DFT results

Compound; Space group; Functional; Result
CsZnSiTe3; C2/m; r2SCAN+rVV10; cell volume per atom 36 Å³ per atom
LiInS2; Pmc21; HSE06+D3; enthalpy of formation -1.1 eV per atom